We ran DFT-HSE06 on rhombohedral Al3PtW2 [No. 166] and found that its calculated band gap is 0.0 eV.

When the (100) surface of monoclinic IrCuS2 [No. 10] (t_film = 5.9 Å) is calculated with DFT-PBEsol, the calculated band gap is 0.3 eV.

We ran DFT-HSE06 on the (010) surface of monoclinic Al6MoNb [No. 12] (t_film = 3.9 Å) and found that its calculated band gap is 0.0 eV.

When a (11-20) film of AlZnPS (thickness: approx. 13 Å, indexing: ordered cell, substitution: N for outermost P) is calculated with sX-LDA, the calculated band gap is 2.3 eV.

We ran rSCAN on hexagonal Cu2PtY3Cd3 [No. 189] and found that its calculated band gap is 0.0 eV.

We ran DFT-r2SCAN on orthorhombic NiFeMn2Ge2 [No. 38] and found that its calculated band gap is 0.0 eV.

When the (11-20) surface of rhombohedral Al3Ga2As2Sb3 [No. 160] (t_film = 6.3 Å) is calculated with HSE12s, the calculated band gap is 0.6 eV.

When the (10-10) surface of BaRuV2O8 [P-3m1] (4.8 Å film) is calculated with HISS, the calculated band gap is 2.3 eV.

When the (001) surface of triclinic KBr3 [No. 2] (t_film = 21.0 Å) is calculated with DFT-HSE06, the calculated band gap is 2.7 eV.

When monoclinic GaAgAu4 [No. 10] is calculated with DFT-PBEsol, the calculated band gap is 0.0 eV.

When the (10-10) surface of rhombohedral ZnCuRh2Sc4 [No. 166] (t_film = 3.9 Å) is calculated with DFT-HSE06, the calculated band gap is 0.0 eV.

We ran HSE06+D3 on trigonal FeC6Sn2N6 [No. 147] and found that its calculated band gap is 4.9 eV.

We ran DFT-HSE06 on YbCd2 [P63/mmc] and found that its calculated band gap is 0.0 eV.

Measurements on bulk LuLaO3 (perovskite, Pnma) find an optical gap of 5.6 eV. When the (0001) surface of rhombohedral LuLaO3 [No. 148] (t_film = 10.2 Å) is calculated with HSE12s, the calculated band gap is 2.8 eV.

We ran DFT-HSE06 on Cs2SnBrCl3I2 [Fmm2] and found that its calculated band gap is 2.3 eV.

When rhombohedral InSbTe2 [No. 166] is calculated with DFT-HSE06, the calculated band gap is 0.0 eV.

In experiments on bulk CuAu3 (ordered L1_2, Pm-3m), the band gap is 0 eV (metallic, no gap). We ran DFT-r2SCAN on the (100) surface of tetragonal CuAu3 [No. 139] (t_film = 5.9 Å) and found that its calculated band gap is 0.0 eV.

We ran HSE12s on the (100) surface of monoclinic Ni8PtCo4 [No. 12] (t_film = 3.9 Å) and found that its calculated band gap is 0.0 eV.

In experiments on Cu3AsSe4 (I-42m), the band gap is 0.88 eV (298 K). When Cu3AsSe4 [Pmm2] is calculated with DFT-HSE06, the calculated band gap is 0.0 eV.

When NbW [P4/nmm] is calculated with DFT-HSE06, the calculated band gap is 0.0 eV.

When a sheet of BiSbSeTe2 [R-3m] (1 layer) is calculated with r²SCAN+D3(BJ), the calculated band gap is 1.0 eV.

We ran DFT-PBEsol on the (100) surface of SrZnIn2Sn [I4mm] (9.5 Å film) and found that its calculated band gap is 0.0 eV.

When hexagonal ordered Mg0.5Zn0.5Se [No. 187] is calculated with DFT-HSE06, the calculated band gap is 1.0 eV.

When tetragonal RuCo3Sc4C8 [No. 121] is calculated with HISS, the calculated band gap is 0.0 eV.

We ran HISS on the (100) surface of AgIn [P21/m] (6.5 Å film) and found that its calculated band gap is 0.0 eV.

We ran DFT (LDA) on a (100) film of InGaN2 (about 8 Å thick ({11-20} on the underlying hexagonal axes), with Al for the outermost In) and found that its calculated band gap is 1.0 eV.

We ran HSE12s on the (100) surface of Ni4Cu3Al [I4/mmm] (3.6 Å film) and found that its calculated band gap is 0.0 eV.

We ran DFT (LDA) on monoclinic W2SiN [No. 3] and found that its calculated band gap is 0.0 eV.

We ran sX-LDA on trigonal Mo3W2ZrN6 [No. 149] and found that its calculated band gap is 0.0 eV.

When InAl3As2Sb2 [Cm] is calculated with r²SCANh, the calculated band gap is 1.4 eV.

When tetragonal WHf2Si2 [No. 127] is calculated with DFT-HSE06, the calculated band gap is 0.0 eV.

When the (11-20) surface of trigonal CaGeSeO6 [No. 149] (t_film = 4.9 Å) is calculated with HISS+SOC, the calculated band gap is 5.6 eV.